DFT results

formula & space group & method & result & expt. \\
\hline
CuGe$_{3}$HfSeTa & P4/nmm & r2SCAN meta-GGA & theoretical density 10.24 g/cm^3; decomposition energy (negative if stable) 19 meV per atom; cohesion energy 5.16 eV/atom; Fermi-level density of states 0.12 per eV per atom & - \\
cupric selenide (CuSe) & P6$_{3}$mc & r2SCAN meta-GGA & theoretical density 5.89 g/cm^3; decomposition energy (negative if stable) 26 meV per atom; cohesion energy 3.39 eV/atom; Fermi-level density of states 0.76 per eV per atom & CuSe (P63/mmc): cohesive energy = 603 kJ/mol (heats of formation); CuSe (klockmannite, P63/mmc): density = 6.12 g/cm³ (calculated from X-ray cell) \\
BaLa3Ru7IrB8 & P-1 & r2SCAN meta-GGA & theoretical density 8.33 g/cm^3; decomposition energy (negative if stable) 24 meV per atom; cohesion energy 6.28 eV/atom; Fermi-level density of states 0.44 per eV per atom & - \\
BaGe$_{3}$Mg$_{5}$ & Pnma & r2SCAN meta-GGA & theoretical density 3.85 g/cm^3; decomposition energy (negative if stable) 20 meV per atom; cohesion energy 2.91 eV/atom; Fermi-level density of states 0.11 per eV per atom & - \\
C$_{5}$Sc$_{4}$TaTi & Cm & r2SCAN meta-GGA & theoretical density 5.36 g/cm^3; decomposition energy (negative if stable) 3 meV per atom; cohesion energy 6.84 eV/atom; Fermi-level density of states 0.12 per eV per atom & - \\
CsTa16Te3Se5 & Cm & r2SCAN+rVV10 & theoretical density 10.42 g/cm^3; decomposition energy (negative if stable) 47 meV per atom; cohesion energy 6.59 eV/atom; Fermi-level density of states 0.63 per eV per atom & - \\
K$_{2}$LiV$_{5}$O$_{14}$·5H$_{2}$O & P$\bar{1}$ & r2SCAN meta-GGA & theoretical density 2.77 g/cm^3; decomposition energy (negative if stable) 6 meV per atom; cohesion energy 4.74 eV/atom & - \\
Cs$_{6}$OSn & C2/m & r2SCAN meta-GGA & theoretical density 3.13 g/cm^3; decomposition energy (negative if stable) 51 meV per atom; cohesion energy 1.78 eV/atom; Fermi-level density of states 0.26 per eV per atom & - \\
CsBaSr2Mg7Al9N16 & P1 & r2SCAN meta-GGA & theoretical density 3.98 g/cm^3; decomposition energy (negative if stable) 63 meV per atom; cohesion energy 4.72 eV/atom & - \\
BLaPd$_{4}$ & P6/mmm & r2SCAN meta-GGA & theoretical density 9.62 g/cm^3; decomposition energy (negative if stable) -15 meV per atom; cohesion energy 5.09 eV/atom; Fermi-level density of states 0.30 per eV per atom & - \\
Ac4C9 & I-43d & r2SCAN meta-GGA & theoretical density 7.47 g/cm^3; decomposition energy (negative if stable) 27 meV per atom; cohesion energy 6.57 eV/atom & - \\
K$_{3}$O$_{4}$Pt & I4/mmm & r2SCAN meta-GGA & theoretical density 4.45 g/cm^3; decomposition energy (negative if stable) -15 meV per atom; cohesion energy 3.68 eV/atom & - \\
bismuth orthoborate (BiBO$_{3}$) & P2$_{1}$3 & r2SCAN meta-GGA & theoretical density 6.59 g/cm^3; cohesion energy 5.29 eV/atom & - \\
CoMn$_{3}$MoN$_{5}$ & P6$_{3}$mc & r2SCAN meta-GGA & theoretical density 7.04 g/cm^3; decomposition energy (negative if stable) 37 meV per atom; cohesion energy 4.86 eV/atom; Fermi-level density of states 0.07 per eV per atom & - \\
V8GeSi9As6 & P4mm & r2SCAN meta-GGA & theoretical density 5.78 g/cm^3; decomposition energy (negative if stable) 48 meV per atom; cohesion energy 4.60 eV/atom; Fermi-level density of states 0.35 per eV per atom & - \\
Al$_{4}$BeIr$_{5}$PtZn & Imm2 & r2SCAN meta-GGA & theoretical density 14.13 g/cm^3; decomposition energy (negative if stable) 49 meV per atom; cohesion energy 5.95 eV/atom; Fermi-level density of states 0.13 per eV per atom & - \\
Cu$_{9}$Na & P4/nmm & r2SCAN meta-GGA & theoretical density 7.02 g/cm^3; decomposition energy (negative if stable) 65 meV per atom; cohesion energy 3.55 eV/atom; Fermi-level density of states 0.32 per eV per atom & - \\
Ti25Mo5N29 & P4/m & GGA-PBEsol & theoretical density 6.19 g/cm^3; decomposition energy (negative if stable) 32 meV per atom; Fermi-level density of states 0.42 per eV per atom & - \\
BF$_{5}$Ni & I$\bar{4}$ & r2SCAN+U+rVV10 & theoretical density 3.62 g/cm^3; decomposition energy (negative if stable) 8 meV per atom & - \\
TaMoTe & P4/nmm & optB86b-vdW & theoretical density 10.84 g/cm^3; decomposition energy (negative if stable) 180 meV per atom; Fermi-level density of states 0.54 per eV per atom & - \\
LiMgN$_{2}$Y & P3m1 & r2SCAN meta-GGA & theoretical density 4.09 g/cm^3; decomposition energy (negative if stable) 29 meV per atom; cohesion energy 4.62 eV/atom & - \\
NiPt$_{3}$Ru$_{3}$ & Pnma & r2SCAN meta-GGA & theoretical density 16.06 g/cm^3; cohesion energy 5.82 eV/atom; Fermi-level density of states 0.85 per eV per atom & - \\
gold dioxide (AuO$_{2}$) & Pnma & r2SCAN+rVV10 & theoretical density 10.47 g/cm^3; decomposition energy (negative if stable) 301 meV per atom; cohesion energy 3.03 eV/atom; Fermi-level density of states 0.43 per eV per atom & - \\
KMg12O10F5 & P4/mmm & r2SCAN meta-GGA & theoretical density 3.40 g/cm^3; decomposition energy (negative if stable) 36 meV per atom; cohesion energy 5.07 eV/atom & - \\